First-principles data

- Al1 Sb1(110) slab, 10.9 Å film: GGA-PBEsol surface energy 0.64 J/m²
- S2 Sn1 Zn1 in R3m, no. 160, 2D sheet, 2 layers: PBE0@PBE calculated smallest direct gap 2.889 eV
- Al1 Ge2 Sn1 Y2, (100) surface slab, about 10 Å thick (on the ordered crystal's own axes), with Lu for the outermost Y: GGA-PBE (remark: doubtful) density of states within about 0.2 eV of the Fermi level 0.573 states/eV per atom
- O3 Y2 in P6/mmm, no. 191, neutral oxygen monovacancy (V_O), 30-atom cell: GGA-PBEsol (remark: doubtful: the moment doesn't fit the electron count, so bands are partly filled on this k-mesh) net spin moment of the cell 0.592 μB, largest spin moment on one atom 0.079 μB
- GeSb2Se4 in R3m, sheet, 1 layer: HSE (remark: doubtful) electron affinity 4.71 eV
- rutile CrO₂(100) slab in P4₂/mnm, no. 136, 8.8 Å film: GGA-PBE (remark: doubtful: it includes the strain energy of another functional's geometry) surface energy 1.03 J/m²
- CoCuAl2 in Pmc21, (010) surface, 10.2 Å film: SevenNet-0 (machine-learned potential) surface energy 1.63 J/m²
- O8 Si1 Sn1 Zn4 in I4̄, no. 82: DFT-LDA calculated widest gap near the Fermi level 1.714 eV, calculated gap between filled and empty levels 1.714 eV
- Ag1 Au3 In1(112̄0) slab in P3m1, no. 156, 9.2 Å film: GGA-PBE (remark: doubtful) density of states within about 0.2 eV of the Fermi level 0.370 states/eV per atom
- Y2Lu2O3S3 in Pm: r²SCAN (remark: doubtful: it includes the strain energy of another functional's geometry) energy of mixing from Y4O3S3 and Lu4O3S3 in the Pm structure 5.296 meV/atom
- Hf2 S6 Ti1 in C2/m, no. 12, 2D sheet, 1 layer: GGA-PBEsol electron affinity 5.75 eV
- ZrTiN2 in R-3m, neutral Zr vacancy, 32-atom cell, from the pure elements: r²SCAN (remark: doubtful: it includes the strain energy of another functional's geometry) formation energy 2.33 eV
- Mo1 Re1 S4 in Pmma, no. 51, 2D sheet, 1 layer: rev-vdW-DF2 formation energy -0.70 eV per atom
- Cd1 Te1(110) slab, 4.6 Å film: GGA-PBEsol calculated smallest direct gap 1.960 eV [expt.: bulk Cd1 Te1 (sphalerite, F-43m): band gap 1.5 eV (at Γ)]
- Ti4NbN5 in C2/m, neutral Ti vacancy (site 1 of 2), 30-atom cell, from the pure elements: GGA-PBEsol formation energy 3.29 eV
- ZrTaN2 in P-3m1, (10-10) surface, 5.2 Å film: GGA-PBEsol mean distance to the nearest neighbour 2.111 Å, distance between the film's outermost nuclei 3.752 Å, shortest distance between two atoms 2.092 Å